Simulation summary

According to HSE06 ΔSCF on r2SCAN+rVV10 geometries, a surface Si atom (bonded to H and 3 O; 1.3 Å below the adsorbate-free surface's top heavy atom) beside reacted SiHCl3 (split into Cl3Si (on O) and H (on Si)) on SiO2 (amorphous, dried, strained and exposed Si, free OH: 1.4/nm²) (coverage 0.69 per nm²) (remark: its lab check passed, but had no case like this; one small patch, and a learned potential made the glass; the surface is metastable, as it has a lower form; other products may be lower) has a Si 2p3/2 core ionization energy (relative to the vacuum level of the surface with no adsorbate, calibrated using one experimental peak) of 108.36 eV and a ΔE_B(Si 2p3/2) relative to the substrate line of -0.49 eV.